| Formula | Space group | Method | Result |
|---|---|---|---|
| YInSe2 | R-3m | HSE | calculated band-gap energy 1.17 eV |
| ScMn₂Pd₉ | #123 | r²SCAN | average volume per atom 15.1 Å³ per atom |